DFT results

crystal & system & theory & remark & net Bader charge of the reacting O at the TS [e] & net Bader charge of the reacting H at the TS [e] & net Bader charge of the reacting Sn at the TS [e] & net Bader charge of the reacting N at the TS [e] \\
\hline
α-cristobalite SiO2(101) with 4.9 single silanols per nm² & reaction Zr-O-H* + Sn(NMe2)4 → Zr-O-Sn(NMe2)3* + HNMe2 (next cycle's ligand exchange; following O-H* + ZrCl4 → O-ZrCl3* + HCl and then O-ZrCl3* + H2O → O-ZrCl2(OH)* + HCl and then O-ZrCl2(OH)* + H2O → O-ZrCl(OH)2* + HCl and then O-ZrCl(OH)2* + H2O → O-Zr(OH)3* + HCl; the grafted Zr is bonded to one O and one OH of the surface), 1.63 nm² cell & r²SCAN+rVV10 & charges from the smooth valence density & -1.27 & 0.57 & 2.17 & -1.23 \\